Calculated properties

formula, space group, case, theory, remark, result
Pb2YTaO6, Fm-3m, -, "r2SCAN, averaged at 300 K", -, direction-averaged hole mass 1.90 mₑ
Cu2MgGeSe4, "Pmn21, orthorhombic", -, r2SCAN+rVV10, -, "maximum eigenvalue of the hole effective-mass tensor 2.25 mₑ; vertical energy spacing from the valence band edge to the next band below 0.15 eV; minimum energy separation to the next conduction band for states near the CBM 0.45 eV; closest approach in energy of the top valence band to the next lower band around the VBM 0.06 eV; m*_max (electrons and holes, all directions) 2.25 mₑ"
LiLuO2, Pnma, -, r2SCAN meta-GGA, -, static relative permittivity 14.4
Pd2AgCd, "I4/mmm, tetragonal", -, isotropic Eliashberg theory in PBEsol, -, superconducting Tc within the isotropic approximation to Eliashberg theory 0.0 K
beta-NaN3, -, -, r2SCAN meta-GGA, without LO-TO splitting, highest-frequency Γ mode without LO–TO splitting 2195 cm-1
YNiGa, "Pnma, orthorhombic", -, r2SCAN meta-GGA, -, net magnetization 0.00 μB per atom
silver chlorosodalite (Ag4Al3Si3O12Cl), -, temperature: 300, Boltzmann equation in r2SCAN, -, "average lattice thermal conductivity at room temperature (r2SCAN) 1.63 W/m·K; lowest principal lattice thermal conductivity at room temperature from the phonon Boltzmann equation with r2SCAN force constants 1.63 W/m·K; κL,max/κL,min at room temperature (r2SCAN, BTE) 1.00; average phonon broadening relative to mode frequency at room temperature from the BTE with the r2SCAN functional 4.1 %; Wigner coherence term as a fraction of the total lattice thermal conductivity at room temperature (r2SCAN, Boltzmann transport) 32 %"
chalcopyrite AgAlSe2, I-42d, -, an optimally tuned hybrid (PBE-based), -, optimally tuned αSR 35.4 %; spread of the Wannier function used for tuning 2.40 Å²
Mg3TeO6, "R3, rhombohedral", -, r2SCAN meta-GGA, -, high-frequency dielectric constant 3.23; minimum optical phonon frequency at q = 0 224 cm-1; highest Γ-point phonon frequency including LO–TO splitting 771 cm-1; mean polar phonon frequency 350 cm-1
Ge2TeSe, R3m, "gap: G0W0, wavelength: 1064, thickness: 500", "r2SCAN with independent particles and G0W0's gap, where absorption reaches 1 per μm", "by direct transitions alone, 0.54 eV above the indirect gap", photon energy at which the absorption coefficient reaches 1 μm⁻¹ 1.14 eV
LaIn3Te4, "Pm-3m, cubic", -, r2SCAN+rVV10, -, net magnetization 0.00 μB per atom
KCo2Sb2, "I4/mmm, tetragonal", -, r2SCAN+rVV10, -, net magnetization 0.00 μB per atom